DFT results

compound; system; functional; remark; result
O-site N near the a-SiO2/a-InGaZnO4 interface; z = 6.5 Å into a-InGaZnO4 (z = 0 at interface 1), bonding neighbors: 1 Ga, 1 In, 1 Zn; HSE06; "one site in one model; includes a wider rearrangement of the stack; a lower state of another sort isn't counted; not converged with the cell's size; an unsure charge correction; this method missed its lab check"; effective correlation energy U (charge +4) 1.27 eV
O-vacancy defect near the interface of an amorphous La2O3 film on amorphous SiO2; 0.1 Å from interface 2 in a-SiO2, coordinated by 2 La and 1 Si; HSE06; "one site in one model; a nearby site is lower; a lower state of another sort isn't counted; includes a wider rearrangement of the stack; not converged with the cell's size; this method missed its lab check"; effective correlation energy U (charge +1) -1.06 eV
N replacing O near the interface of SiO2 on the polar GaN surfaces; SiO2/GaN interface #2 (N-polar, (000-1)), 2.6 Å on the amorphous SiO2 side, bonded to 2 Si; r²SCAN; "one site in one model; the same calculation in HSE06 missed its lab check"; effective correlation energy U (charge 0) 1.09 eV
Ge vacancy near the SiO2 interface with fully relaxed (001)-oriented Si0.25Ge0.75; d_int = 9.0 Å in Si0.25Ge0.75 (interface #2), 1NN shell: 3 Ge, 1 Si; HISS; "one site in one model; not converged with the cell's size; the same calculation in HSE06 missed its lab check"; effective correlation energy U (charge -3) 0.48 eV
O vacancy near the interface of orthorhombic Hf0.5Zr0.5O2(100) on amorphous Al2O3; d = 2.1 Å from interface 2 into the orthorhombic Hf0.5Zr0.5O2 layer, nearest neighbours 1 Hf, 2 Zr; HSE06; "one site in one model; this method missed its lab check"; "effective correlation energy U (charge +1) 0.37 eV; effective correlation energy U (charge 0) 1.21 eV; effective correlation energy U (charge -1) -0.10 eV"
C_i near the SiO2/4H-SiC interface, polar (0001) and (000-1) faces; 2.1 Å into the amorphous SiO2 from interface 1, the Si face, (0001), of 4H-SiC against SiO2, bonded to 1 O at charge +2, bonded to 1 H + 1 O + 1 Si at charge -1; HISS; "one site in one model; the defect moves or rebonds away from this site; the same calculation in HSE06 missed its lab check"; effective correlation energy U (charge 0) 3.44 eV
O_i in a-In-Ga-O (In:Ga = 1:2); site where the 0 charge state forms a peroxide anion, each O coordinated to two Ga, at 1.91 and 1.94 Å for one O and 1.99 and 2.03 Å for the other; r²SCAN; "a learned potential made the glass; not checked against measurements, and a related check on crystals missed; a single hole may be bound too weakly; one site in one model; includes a lasting rearrangement of the glass"; effective correlation energy U -0.35 eV
extra O atom at an interstitial site near the amorphous HfO2/amorphous In2O3 interface; 2.5 Å from interface 1 in a-HfO2, coordinated by 2 Hf and 1 O in the +2 charge state and by 3 Hf in the -2 charge state; TASK; "one site in one model; its depth differs with its charge; the same calculation in HSE06 missed its lab check"; effective correlation energy U (charge +1) 0.17 eV
As vacancy near the heterointerface of Al0.25Ga0.75As grown pseudomorphically on GaAs(001); d_int = 5.0 Å in Al0.25Ga0.75As (interface #1), 1NN shell: 1 Al, 3 Ga; TASK; "one site in one model; includes a wider rearrangement of the stack; not converged with the cell's size; the same calculation in HSE06 missed its lab check"; effective correlation energy U (charge -1) 0.50 eV
H interstitial near the amorphous Al2O3/bixbyite In2O3(001) interface; 7.3 Å from interface 1 on the bixbyite In2O3 side, q = +1: bonded to 1 O, q = -1: bonded to 2 In; HSE06; "one site in one model; its depth differs with its charge; this method missed its lab check"; effective correlation energy U (charge 0) -3.06 eV
interstitial O near the interface of Al2SiO5 on GaN(0001); 0.0 Å into the amorphous Al2SiO5 from interface 2, the N face, (000-1), of GaN against Al2SiO5, bonded to 1 Al + 3 Ga at charge +2, bonded to 1 Ga + 2 Si at charge -2; HSE06; "one site in one model; this method missed its lab check"; effective correlation energy U (charge -1) -0.67 eV
interstitial H near the pseudomorphic In0.5Ga0.5P/GaAs(001) interface; interface 1, 4.2 Å into the GaAs, charge-dependent bonding: 1 As + 1 Ga (q = +1), 1 Ga (q = -1); TASK; "one site in one model; its depth differs with its charge; the same calculation in HSE06 missed its lab check"; effective correlation energy U (charge 0) -0.83 eV
interstitial H near the interface of amorphous Al2O3 on amorphous Si3N4; 0.5 Å into the amorphous Al2O3 from interface 2, bonded to 1 O at charge +1, bonded to 2 Al at charge -1; r²SCAN; "one site in one model; the H stays a proton, with its electrons on the stack's own atoms; its depth differs with its charge; the same calculation in HSE06 missed its lab check"; effective correlation energy U (charge 0) -3.72 eV
H_i close to the Si(001)–SiO2 boundary; site in a-SiO2 at 0.4 Å from interface no. 1, bound to 1 O in the +1 state and to 1 Si in the -1 state; HISS; "one site in one model; its rebonding leaves an atom further out short of a bond; the same calculation in HSE06 missed its lab check"; effective correlation energy U (charge 0) -0.09 eV
vacant Ga site near the interface of pseudomorphic Al0.25Ga0.75N on GaN(0001); 6.1 Å from interface 2 into the Al0.25Ga0.75N facing the N-polar (000-1) face of GaN, bonded to 4 N; HSE06; "one site in one model; the defect moves or rebonds away from this site; includes a wider rearrangement of the stack; not converged with the cell's size; a broken-symmetry spin state; this method missed its lab check"; effective correlation energy U (charge +2) -0.40 eV
N on O's site near the interface of amorphous Al2O3 on amorphous InGa3Zn2O8; 1.1 Å into the amorphous InGa3Zn2O8 from interface 1, at a site bonded to 2 Ga + 1 In; HSE06; "one site in one model; includes a wider rearrangement of the stack; not converged with the cell's size; this method missed its lab check"; "effective correlation energy U (charge +2) 0.44 eV; effective correlation energy U (charge +1) -0.01 eV; effective correlation energy U (charge 0) -0.81 eV"
O_i near the m-HfO2(001)/a-SiO2 interface; 6.3 Å into the monoclinic HfO2 from interface 1, bonded to 3 Hf + 1 O at charge +2, bonded to 3 Hf at charge -2; HSE06; "one site in one model; the defect moves or rebonds away from this site; its depth differs with its charge; this method missed its lab check"; effective correlation energy U (charge -1) -0.63 eV
O vacancy near an interface of the ZrO2/SiO2/Si(001) stack; 1.8 Å inside the amorphous ZrO2 layer from interface 3 (second SiO2/ZrO2 boundary), 3 Zr neighbours bonded; HSE06; "one site in one model; a lower structure may be missing; this method missed its lab check"; effective correlation energy U (charge +1) 0.25 eV
vacant Ga site near the interface of pseudomorphic Al0.5Ga0.5N on GaN(0001); 1.6 Å from interface 1 toward the Al0.5Ga0.5N interior, Ga-face ((0001)) GaN abutting Al0.5Ga0.5N, 4 N neighbour shell; HISS; "one site in one model; the same calculation in HSE06 missed its lab check"; "effective correlation energy U (charge -1) 0.50 eV; effective correlation energy U (charge -2) 0.48 eV"
interstitial O near the interface of amorphous HfO2 on amorphous In3GaZn2O8; 1.0 Å into the amorphous HfO2 from interface 1, bonded to 2 Hf + 1 O + 1 Zn at charge +2, bonded to 1 Hf + 1 In + 1 Zn at charge -2; HISS; "one site in one model; includes a wider rearrangement of the stack; the defect moves or rebonds away from this site; not converged with the cell's size; the same calculation in HSE06 missed its lab check"; effective correlation energy U (charge +1) 0.98 eV
vacancy on the Ga site near the interface of HfO2 and GaN (0001); 4.2 Å into the GaN from interface 2 (N-face (000-1) GaN against HfO2), site bonded to 4 N; TASK; "one site in one model; the defect moves or rebonds away from this site; includes a wider rearrangement of the stack; not converged with the cell's size; the same calculation in HSE06 missed its lab check"; effective correlation energy U (charge +3) 1.57 eV
interstitial O in amorphous In-Ga oxide (In:Ga = 1:5); at a site where it rests at charge 0 as a peroxide ion, with O bonded to Ga at 1.86 Å, Ga at 2.35 Å, and O bonded to Ga at 2.04 Å, Ga at 2.19 Å, In at 2.32 Å; HSE06 (relaxed in HSE06); "a learned potential made the glass; not checked against measurements, and a related check on crystals missed; one site in one model; includes a lasting rearrangement of the glass"; effective correlation energy U -0.91 eV
extra O atom at an interstitial site near the amorphous Al2O3/amorphous In3GaZn2O8 interface; 2.6 Å deep in a-In3GaZn2O8 from interface 2, 1 O + 1 Zn bonded in charge state +1, 1 Ga + 1 In + 1 Zn bonded in charge state -2; r²SCAN; "one site in one model; not converged with the cell's size; its depth differs with its charge; the same calculation in HSE06 missed its lab check"; effective correlation energy U (charge 0) 0.41 eV
In vacancy close to the interface between Al2O3 and the cation-terminated (001) surface of In0.5Ga0.5As; 6.4 Å into the In0.5Ga0.5As from interface 2, the lower cation-terminated (001) face of In0.5Ga0.5As against Al2O3, at a site bonded to 4 As; TASK; "one site in one model; the same calculation in HSE06 missed its lab check"; effective correlation energy U (charge -2) 0.43 eV